CH3CH2C(ads) → CH3CHC(ads) + H(ads) on the Rh(211) surface / rev-vdW-DF2 (remark: not checked against measurements) / Δ_rE for separately adsorbed species: -0.10 eV
decomposition of surface-bound NH3 to surface-bound NH2 and H on Ru(10-15) with 5.9 coadsorbed C2H5 per nm², supercell area of 1.35 nm² / optB88-vdW//rev-vdW-DF2 (remark: not checked against measurements; the layer rearranges into a lower form than its reference; the layer has a lower arrangement that the search missed; the search may have missed a lower arrangement of the layer) / Δ_rE for separately adsorbed species: -0.38 eV
amorphous Si3N4 film surface with NH2 and NH site densities of 4.3 and 4.3 nm⁻², respectively, reaction N-H* + Hf(NO3)4 → N-Hf(NO3)3* + HNO3, surface cell area 1.16 nm² / r2SCAN+rVV10 (remark: not checked against measurements; its edge-sharing tetrahedra may be unusually reactive; one patch of a glass that a learned potential made; the slab has a lower form) / reaction energy from the separated reactants to the adsorbed products: -0.85 eV / net reaction energy with reactants and products at infinite separation: -0.31 eV / energy of desorption of the volatile product: 0.54 eV
CH3CH2C(O)CHCCC* + O* -> CH3CHC(O)CHCCC* + OH* on Ir (211) / r2SCAN+rVV10//rev-vdW-DF2 (remark: not checked against measurements) / Δ_rE for separately adsorbed species: -0.33 eV
*BBB → *B2 + *B on t-WSi2(112) (tetragonal phase, Si-terminated) / r2SCAN+rVV10//rev-vdW-DF2 (remark: not checked against measurements; an adsorbed atom has sunk below the surface) / Δ_rE for separately adsorbed species: 0.27 eV
F-terminated m-ZrO2(-111) (18.0 F nm⁻²), ligand transfer F* + SiCl2(CH3)2 → Cl* + SiFCl(CH3)2, which hands Cl to a top Zr atom (originally bonded to 5 F and 3 O), 1.33 nm² supercell / ωB97M-V//r2SCAN+rVV10 (remark: not checked against measurements; the product has a lower form; the starting site has a lower form; the surface is metastable, as it has a lower form) / reaction energy ΔE = E(separated products) − E(separated reactants): 0.72 eV / E_des(product): 1.29 eV
the reaction Al(CH3CH(CH2)CH3)3Cl* → Al(CH3CH(CH2)CH3)3* + Cl* on Al-terminated Al3Ti(110) / optB88-vdW//rev-vdW-DF2 (remark: this method puts whole depositions too far uphill) / Δ_rE for separately adsorbed species: 0.20 eV
amorphous Al2O3 with 7.2 OH per nm², reaction Si(nBu)(OH)3 → C4H11O3Si* + H* (by O-H scission; Si(nBu)(OH)3 = butyltrihydroxysilane), 1.11 nm² cell / optB88-vdW//r2SCAN+rVV10 (remark: not checked against measurements; one patch of a glass that a learned potential made; the slab has a lower form) / reaction energy from the separated reactants to the adsorbed products: -1.65 eV
Cl-covered Si(001)-(2×1) with rebonded SB step edges, apart from the reacting sites, reaction Cl* + H* → HCl(g) (recombinative desorption) at two neighbouring rebonded atoms at a step's foot (Si-Cl and Ge-H), 4.73 nm² supercell / HSE06-D3(BJ)//r2SCAN+rVV10 with a CCSD(T) cluster correction (remark: not checked against measurements) / ΔE_rxn (adsorbed products, before desorption): 2.41 eV
the reaction CHNH2* → NH2* + CH* on Al-terminated Al3Ta(110) / RPBE//rev-vdW-DF2 (remark: not checked against measurements) / Δ_rE for separately adsorbed species: -1.11 eV
CH3NC(CH3)(O)O* → CH3C(O)O* + CH3N* on Cu(111) / r2SCAN+rVV10//rev-vdW-DF2 (remark: not checked against measurements) / Δ_rE for separately adsorbed species: -1.18 eV
the reaction AlHCl* → AlCl* + H* on Ni(111) / r2SCAN+rVV10//rev-vdW-DF2 (remark: this method puts whole depositions too far uphill) / Δ_rE for separately adsorbed species: -0.83 eV